Simulation summary

Calculations on Ti<sub>Si</sub>–Mg<sub>Si</sub> in 4H-SiC (4H polytype, charge 0, C1 symmetry) with HSE06 at r²SCAN's lattice (remark: the ground state's spin is unsure) yield a ⟨d(Mg–C)⟩ over 4 C neighbors of the defect Mg of 2.109 Å.